Calculations on C$_9$H$_4$ClNO$_4$ [P2$_1$/c] with r2SCAN+rVV10 yield a n(C 2p) per atom summed over filled states of 2.6, an occupied C 2p band center relative to the valence band maximum of -5.02 eV, a n(H 1s) per atom summed over filled states of 0.7, an occupied H 1s band center relative to the valence band maximum of -5.43 eV, a n(O 2p) per atom summed over filled states of 4.3 and an occupied O 2p band center relative to the valence band maximum of -4.03 eV.
Calculations on potassium iodate [R3] with r2SCAN yield a n(K 3p) per atom summed over filled states of 6.0, an occupied K 3p band center relative to the valence band maximum of -11.69 eV, a n(I 5p) per atom summed over filled states of 2.2, an occupied I 5p band center relative to the valence band maximum of -5.05 eV, a n(O 2p) per atom summed over filled states of 5.0 and an occupied O 2p band center relative to the valence band maximum of -2.25 eV.
With r2SCAN, we obtain for ZrPt12In3 [P4/mmm] a n(Zr 4d) per atom summed over filled states of 2.9, a centre of gravity of the occupied Zr 4d states with respect to the Fermi energy of -3.64 eV, a n(Pt 5d) per atom summed over filled states of 9.0, a centre of gravity of the occupied Pt 5d states with respect to the Fermi energy of -3.23 eV, a n(In 5s) per atom summed over filled states of 1.2 and a centre of gravity of the occupied In 5s states with respect to the Fermi energy of -6.29 eV.
Calculations on Cs$_2$TeS$_4$ [C2/m] with r2SCAN+rVV10 yield a n(Cs 5p) per atom summed over filled states of 6.0, an occupied Cs 5p band center relative to the valence band maximum of -8.30 eV, a n(Te 5s) per atom summed over filled states of 1.9, an occupied Te 5s band center relative to the valence band maximum of -10.62 eV, a n(Te 5p) per atom summed over filled states of 3.7 and an occupied Te 5p band center relative to the valence band maximum of -2.77 eV.
With r2SCAN, we obtain for AgPO2F2 [C2/c] a n(F 2p) per atom summed over filled states of 5.5 and an occupied F 2p band center relative to the valence band maximum of -6.74 eV.
With r2SCAN+U+rVV10, we obtain for ScCoTlCl$_6$ [C2] a n(Tl 6s) per atom summed over filled states of 2.0, an occupied Tl 6s band center relative to the valence band maximum of -2.72 eV, a n(Tl 6p) per atom summed over filled states of 0.7, a n(Co 3d) per atom summed over filled states of 7.2, an occupied Co 3d band center relative to the valence band maximum of -3.08 eV and a n(Sc 3d) per atom summed over filled states of 1.5.
With r2SCAN, we obtain for MgAs$_2$O$_4$ [P4$_2$/mbc] a n(As 4s) per atom summed over filled states of 1.4, an occupied As 4s band center relative to the valence band maximum of -7.19 eV, a n(As 4p) per atom summed over filled states of 1.7, an occupied As 4p band center relative to the valence band maximum of -4.02 eV, a n(O 2p) per atom summed over filled states of 5.1 and an occupied O 2p band center relative to the valence band maximum of -3.44 eV.
With r2SCAN, we obtain for SnPdLaGe [Cmcm] a n(La 5d) per atom summed over filled states of 2.1, a centre of gravity of the occupied La 5d states with respect to the Fermi energy of -2.34 eV, a n(La 4f) per atom summed over filled states of 0.2, a centre of gravity of the occupied La 4f states with respect to the Fermi energy of -1.62 eV, a n(Pd 4d) per atom summed over filled states of 9.2 and a centre of gravity of the occupied Pd 4d states with respect to the Fermi energy of -3.78 eV.